First-principles data

Task: estimate the r2SCAN+rVV10 result for a Si dangling bond (backed by three Si, a centre of the Pb family) near the interface of SiO₂ on strained Si₀.₇₅Ge₀.₂₅(110), lattice-matched in-plane to Si (0.9 Å into the Si0.75Ge0.25 from interface 1, total charge 0, reaction: Si-H + H′2 → Si-H′ + HH′) (remark: one path at one site in one model; the same calculation in HSE06 missed its lab check).
Answer: energy of the reaction's starting structure, taking the isolated uncharged passivated site plus H₂ in vacuum as zero -0.08 eV, transition-state energy relative to the isolated neutral passivated site and gas-phase H₂ 2.53 eV and energy of the final state with respect to the neutral passivated site alone and a free H₂ molecule -0.06 eV

Task: estimate the r2SCAN+rVV10 result for a near-interface N dangling bond back-bonded to three Ga for SiO₂ on polar Al₀.₂₅Ga₀.₇₅N faces (0.9 Å into the Al0.25Ga0.75N from interface 2, the N face, (000-1), of Al0.25Ga0.75N against SiO2, total charge 0, reaction: N-H + H′2 → N-H′ + HH′) (remark: one path at one site in one model; not checked against measurements).
Answer: energy of the reaction's starting structure, taking the isolated uncharged passivated site plus H₂ in vacuum as zero -0.13 eV, transition-state energy relative to the isolated neutral passivated site and gas-phase H₂ 2.34 eV and energy of the final state with respect to the neutral passivated site alone and a free H₂ molecule -0.13 eV

Task: estimate the HSE06+D3(BJ) result for an O dangling bond (backed by two Hf) near the interface of amorphous HfO2 on monolayer WSe2 (1.2 Å into the amorphous HfO2 from interface 2, total charge 0, reaction: O-H + H′2 → O-H′ + HH′) (remark: one path at one site in one model; an end point may not be fully relaxed; the path dips below its start; not checked against measurements).
Answer: energy of the reaction's starting structure, taking the isolated uncharged passivated site plus H₂ in vacuum as zero 0.15 eV

Q: What does r2SCAN+rVV10 give for a threefold-coordinated Ga with a dangling bond, bonded to two As and one O, near the interface of Al₂O₃ on the cation-terminated In₀.₅Ga₀.₅As(001) surface (0.5 Å into the In0.5Ga0.5As from interface 2, the lower cation-terminated (001) face of In0.5Ga0.5As against Al2O3, total charge 0, reaction: among the atoms of Ga-H + H′2, a step that breaks In-H and H-H and forms Ga-H, In-O and H-H) (remark: one path at one site in one model; the reactants have a lower arrangement; not checked against measurements)?
A: The energy of the reaction's starting structure, taking the isolated uncharged passivated site plus H₂ in vacuum as zero is 0.55 eV.